{"compound": "amorphous InGaZnO4", "system": "O atom (neighbours Ga at 1.86 Å (which has 4 O), Zn at 2.03 Å (5 O), In at 2.20 Å (6 O), In at 2.31 Å (6 O); 3.73 Å from the defect) at an O vacancy holding one H (charge +1; as H on metal; the missing O was bonded to 1 In, 2 Ga and 1 Zn; nearest metals Zn at 2.0 Å, Ga at 2.2 Å, In at 2.3 Å, Zn at 3.3 Å and Ga at 3.4 Å)", "method": "LAK ΔSCF on r²SCAN geometries", "remark": "not checked against measurements; a learned potential made the glass; includes a lasting rearrangement of the glass; without the cell's charged background, about 0.2 eV higher per unit of positive charge", "O 1s XPS binding energy shift vs. the mean over O atoms in the defect-free film [eV]": 0.16}